First-principles data

[ωB97M-V/SMD//B3LYP-D4] OH⁻-induced splitting of GaF2(H2O)-NHGa(OH)2(H2O) (GaN model cluster) at its Ga–N bond under aqueous conditions, 3 additional explicit water molecules, 1 M etchant, hydrolysis (remark: this method missed its lab check; the change with temperature is unreliable; the metal has fewer neighbors than in many solids, so may react far more easily than its film; the metal may hold too few waters; ωB97M-V's barriers on metals are below measured ones; forms with a further bridge, which can be much lower, were left out): Gibbs energy barrier at 80 °C (largest rise from the reactants or any minimum reached first) = 52.6 kJ/mol, log10 of the Eyring rate per bond in s⁻¹ (80 °C, 1 mol/L of etchant) = 5.1
[ωB97M-V/SMD//B3LYP-D4] W-O bond breaking by F⁻(aq) in WO3 modeled as a WO2(OH)-OWO2OH cluster, microsolvated by 3 extra waters, 1 mol/L etchant, metal binds the entering ligand first (remark: this method missed its lab check; the change with temperature is unreliable; rough, as its top isn't a saddle; the metal has fewer neighbors than in many solids, so may react far more easily than its film; the metal may hold too few waters; ωB97M-V's barriers on metals are below measured ones; forms with a further bridge, which can be much lower, were left out): Gibbs energy barrier at 80 °C (largest rise from the reactants or any minimum reached first) = 33.5 kJ/mol, log10 of the Eyring rate per bond in s⁻¹ (80 °C, 1 mol/L of etchant) = 7.9
[ωB97M-V/SMD//B3LYP-D4] acid hydrolysis of the Ga–O bond in the Ga2O3 cluster model GaCl2(H2O)-OGa(OH)2(H2O) by aqueous H3O⁺, 3 additional explicit water molecules, 1 M etchant, hydrolysis (remark: this method missed its lab check; the change with temperature is unreliable; the metal has fewer neighbors than in many solids, so may react far more easily than its film; the metal may hold too few waters; ωB97M-V's barriers on metals are below measured ones; forms with a further bridge, which can be much lower, were left out): Gibbs energy barrier at 80 °C (largest rise from the reactants or any minimum reached first) = 28.1 kJ/mol, log10 of the Eyring rate per bond in s⁻¹ (80 °C, 1 mol/L of etchant) = 8.7, Gibbs energy barrier at 160 °C (largest rise from the reactants or any minimum reached first) = 38.4 kJ/mol, log10 of the Eyring rate per bond in s⁻¹ (160 °C, 1 mol/L of etchant) = 8.3
[ωB97M-V/SMD//B3LYP-D4] aqueous HO2⁻ etching step that cleaves the Si-O bond of Si(CH3)2(OH)-OSi(OH)3 (low-k organosilicate cluster model) while keeping the O-O bond of HO2⁻, explicit solvation by 3 further H2O, 1 mol dm⁻³ etchant, by an associative mechanism (remark: this method missed its lab check; the change with temperature is unreliable): Gibbs energy barrier at 80 °C (largest rise from the reactants or any minimum reached first) = 61.3 kJ/mol, log10 of the Eyring rate per bond in s⁻¹ (80 °C, 1 mol/L of etchant) = 3.8